Simulation summary

With r2SCAN+SOC, we obtain for V4SbS8 (space group F-43m) a magnetization due to electron spin of 0.34 T.

Calculations on Ir$_2$TaLi (space group Fm-3m, cubic) with r2SCAN yield an Im ε$_{inter}$ at ħω = 3 eV of 26 and an Im ε$_{inter}$ at ħω = 5 eV of 13.

With r2SCAN, we obtain for Zn$_3$Rh$_2$Ba (space group P6/mmm, hexagonal) a ρλ product along the least favorable axis of 34.0 ×10⁻¹⁶ Ω m².

Calculations on Pd$_{12}$BaB$_6$ (space group R-3m, rhombohedral) with r2SCAN yield a real part of the dielectric function at 633 nm of -1.2 and an imaginary relative permittivity (2nk) at 633 nm of 18.

Calculations on NpNaTe$_2$O$_8$ (space group P-1, triclinic) with r2SCAN yield an effective hole mass 21° away from the [101] direction of 1.1 m_0, an effective hole mass along a direction tilted 23° from the normal to the b–c plane of 3.3 m_0 and an effective mass of holes at 13° to the b-axis of 5.3 m_0.

Calculations on TiLu$_2$O$_5$ (space group Pnma, orthorhombic) with r2SCAN yield a ⟨q$_{Bader}$⟩(Lu) of 2.23 e, a ⟨q$_{Bader}$⟩(Ti) of 2.28 e and a ⟨q$_{Bader}$⟩(O) of -1.35 e.

Calculations on Ca2Zn7Ga (space group P-4m2) with r2SCAN yield a stiffness matrix element C$_{11}$ of 93.0 GPa, a stiffness matrix element C$_{12}$ of 29.9 GPa, a stiffness matrix element C$_{13}$ of 60.5 GPa, a stiffness matrix element C$_{33}$ of 84.6 GPa, a stiffness matrix element C$_{44}$ of 29.9 GPa and a stiffness matrix element C$_{66}$ of 26.4 GPa.

Calculations on UCuCl$_5$ (space group C2/c, monoclinic) with r2SCAN+U yield an average volume per atom of 30 A^3/atom.